Computed values

N on B's site in BN (space group F-43m) (net spin 1 μB at charge -1 and 0 μB at charge -2, in a metastable form at charge -1) was studied in HISS (remark: such values missed their lab check), where its Franck–Condon shift dFC in charge state -1, from the geometry of charge state -2 equals 0.82 eV, its HR factor, q = -1, starting at the q = -2 geometry equals 9.2, its effective phonon frequency ħΩ for charge state -1 in the -1/-2 configuration coordinate diagram equals 81 meV, its Franck–Condon shift dFC in charge state -2, from the geometry of charge state -1 equals 1.00 eV, its HR factor, q = -2, starting at the q = -1 geometry equals 10 and its effective phonon frequency ħΩ for charge state -2 in the -1/-2 configuration coordinate diagram equals 89 meV.

Within HISS, Sb replacing Hf (Sb(Hf)) in zircon-type HfSiO₄ (μ_tot(q = +1) = 0 μB, μ_tot(q = 0) = 1 μB) (remark: one charge is never the lowest (negative U); such values missed their lab check) is found to have a Franck–Condon shift dFC in charge state +1, from the geometry of charge state 0 of 1.43 eV, a HR factor, q = +1, starting at the q = 0 geometry of 24, an effective phonon frequency ħΩ for charge state +1 in the +1/0 configuration coordinate diagram of 55 meV, a Franck–Condon shift dFC in charge state 0, from the geometry of charge state +1 of 1.55 eV, a HR factor, q = 0, starting at the q = +1 geometry of 27 and an effective phonon frequency ħΩ for charge state 0 in the +1/0 configuration coordinate diagram of 53 meV.

Within DFT-HSE06, Li replacing Ga neighboring interstitial H (Li(Ga)–Hᵢ) in monoclinic Ga₂O₃ (Ga site, CN = 4 (O), d_avg = 1.84 Å, M = 1 μB (q = 0), 0 μB (q = -1)) (remark: such values missed their lab check) is found to have a Franck–Condon shift dFC in charge state 0, from the geometry of charge state -1 of 1.03 eV, a HR factor, q = 0, starting at the q = -1 geometry of 24, an effective phonon frequency ħΩ for charge state 0 in the 0/-1 configuration coordinate diagram of 37 meV, a Franck–Condon shift dFC in charge state -1, from the geometry of charge state 0 of 1.37 eV, a HR factor, q = -1, starting at the q = 0 geometry of 29 and an effective phonon frequency ħΩ for charge state -1 in the 0/-1 configuration coordinate diagram of 42 meV.

Vanadium replacing Ti in anatase TiO₂ (space group I4₁/amd, no. 141) (μ_tot(q = +1) = 0 μB, μ_tot(q = 0) = 1 μB) was studied in DD-r2SCAN (remark: such values missed their lab check), where its Franck–Condon shift dFC in charge state +1, from the geometry of charge state 0 equals 0.92 eV, its HR factor, q = +1, starting at the q = 0 geometry equals 18, its effective phonon frequency ħΩ for charge state +1 in the +1/0 configuration coordinate diagram equals 44 meV, its Franck–Condon shift dFC in charge state 0, from the geometry of charge state +1 equals 1.12 eV, its HR factor, q = 0, starting at the q = +1 geometry equals 22 and its effective phonon frequency ħΩ for charge state 0 in the +1/0 configuration coordinate diagram equals 44 meV.